r²SCAN run on tantalum at the coincidence-lattice interface of rhodium (111) with the (0001) face of β-phase Si3N4, one solute atom per 1.56 nm², matched at 25:3 surface cells, rotated by 30°, Si3N4 strained by 2% and 2% (remark: not checked against measurements; an idealized interface, with no sites tried inside the Si3N4; the host has moments that may be an artifact; the fracture surfaces are metastable; includes a transfer of charge that parted faces wouldn't have) finished: solute segregation energy to the free Si3N4 fracture surface relative to a substitutional site in bulk Rh (negative if bound) = 2.34 eV
r²SCAN + T-matrix and Boltzmann transport run on 3C-silicon carbide (F-43m, No. 216), Pb atom occupying a C lattice site, charge +3, 3 unpaired electrons, no free-carrier scattering, 1e20 defects/cm³ (remark: this method missed its lab check on dopants that give free carriers; the defect's scattering is probably a little low; leaves out scattering by the defect's spin or reorientation) finished: κ_L at 200 K = 173 W/m·K, κ_L at 400 K = 129 W/m·K, κ_L at 600 K = 101 W/m·K
HISS run on regular Al-O bond near the interface of Al2O3 on Ge(001), 0.9 Å into the amorphous Al2O3 from interface 1, the upper (001) face of Ge against Al2O3, total charge 0, reaction: Al-O + H2O → Al-OH + H-O (remark: one path at one site in one model; an end point may not be fully relaxed; the path dips below its start; not checked against measurements) finished: initial-state energy relative to the isolated neutral site and gas-phase H2O = -0.18 eV
LAK on r²SCAN geometries run on AlP (F-43m) with Se on 3.12% of the P sites (7.6×10²⁰ cm⁻³), periodic array of neutral dopants, at the undoped r2SCAN lattice, no spin-orbit coupling (remark: not checked against measurements) finished: rigid-band Fermi level above the CBM of the pristine host at the same electron density = 0.324 eV, rigid-band density of states at the Fermi level of the undoped host at the same electron concentration = 4.1e+21 per eV per cm³